Calculated properties

When a N–Te defect pair (Nᵢ–Te_Si) in diamond cubic Si (Fd3̄m) (defect charge +1, Cs point symmetry) is calculated with RPBE at r2SCAN's lattice, the N–Si separation averaged over 3 neighbours of the defect's nitrogen atom (64-site supercell, single-k-point sampling) is 1.745 Å.
We ran HSE06 at r2SCAN's lattice on a vacancy–N defect pair (V_Si–N_C) in 4H-SiC (4H polytype, charge state -1, point group Cs) and found that its average distance between the defect N atom and 3 neighboring Si atoms is 1.765 Å.